DFT results

Within r2SCAN, MgHf$_{2}$Pt$_{3}$ in No. 74 is found to have a principal component of the electric field gradient at the magnesium site of -0.15 ×10²¹ V/m², a quadrupole asymmetry parameter for magnesium of 0.79, a magnitude of the Mg quadrupole coupling constant of 0.742 MHz and a highest zero-field quadrupole resonance frequency of the Mg nuclei of 0.203 MHz.
Within r2SCAN, Mg$_{5}$Pt$_{4}$Sn in No. 123 is found to have a principal component of the electric field gradient at the tin site of -7.65 ×10²¹ V/m² and a quadrupole asymmetry parameter for tin of 0.00.